Computed values

* the aqueous cleavage of the Si-O bond of Si(OH)2F-OSi(OH)3 (a cluster model of SiO2) by H3PO4, 2 further explicit waters, etchant at 1 mol/L, associative path: PBE0-D3(BJ)/SMD//B3LYP-D4 (remark: this method missed its lab check; the change with temperature is unreliable) decadic logarithm of the Eyring–Polanyi rate per bond in s⁻¹ at 80 °C with etchant at 1 mol dm⁻³ 4.4, decadic logarithm of the Eyring–Polanyi rate per bond in s⁻¹ at 160 °C with etchant at 1 mol dm⁻³ 3.9